Computed values

Q: What does r2SCAN+rVV10 give for a surface Si atom (bonded to 4 Ni and Si, and to O of the adsorbate; level with the adsorbate-free surface's top heavy atom) beside intact adsorbed WOCl4 on bare, unpassivated NiSi(010) (space group No. 62, Pnma setting, b shortest) (surface coverage 0.89 nm⁻²) (remark: the thin slab distorts; the surface is metastable, as it has a lower form; at best metastable, as a reacted form is lower)?
A: The length of the shortest silicon–nickel bond is 2.24 Å, the longest Si–Ni bond length is 2.44 Å, the Si-Si bond distance is 2.43 Å and the distance from surface Si to the bonded O atom of the adsorbate is 1.68 Å.